First-principles data

When Bi substituting for Pb (site 1 of 2) in Pb3CdSe4 (R-3m) (1 in 12) is calculated with DFT (r2SCAN) (remark: doubtful: it includes the strain energy of another functional's geometry), the energy of substitution is 1.2 eV.
When Al3Ni (010) (P2_1/m) (8.6 Å film) is calculated with DFT (r2SCAN) (remark: doubtful), the DOS within ~0.2 eV of EF is 0.327 states/eV per atom.
We ran HSE06@PBE on α-GeTe (11-20) (R3m) (8.4 Å film) and found that its theoretical energy band gap is 1.0 eV. As measured, bulk GeTe (R3m) has an optical gap of 0.8 eV (crystalline, approximate absorption edge, probably Burstein-shifted above the true gap).
When the (11-20) surface of CdHg2Se3 (P3m1) (8.7 Å film) is calculated with hybrid DFT (HSE06), the electron affinity (EA) is 4.4 eV.